crystal & space group & system & functional & remark & result \\
\hline
YNi2Cu4 & I4/mmm & on the lattice of YNi2Zn4 & HSE06 & - & theoretical electronic band gap 0.00 eV \\
rhombohedral Hg$_{2}$Zn$_{3}$SSe$_{4}$ & R3m & (11$\bar{2}$0) biaxial strain, ε = +2.4% & Stillinger-Weber (force field) & - & energy difference ΔE with respect to the unstrained lattice 9.139 meV per atom; mean in-plane stress σ$_{∥}$ (positive = tensile) 2.466 GPa \\
Ag2LaInSi & I4mm & - & PBEsol & - & DOS near E$_{F}$ (about ±0.2 eV) 0.379 states/eV per atom; G$_{VRH}$ 38.19 GPa; Young's modulus E in the Hill approximation 100.0 GPa; c$_{11}$ 137.9 GPa; c$_{12}$ 47.54 GPa; c$_{13}$ 75.72 GPa \\
monoclinic CdZn$_{3}$Hg$_{2}$S$_{5}$Se & Cm & - & r2SCAN & without LO-TO splitting & highest-frequency Γ mode without LO–TO splitting 319 1/cm \\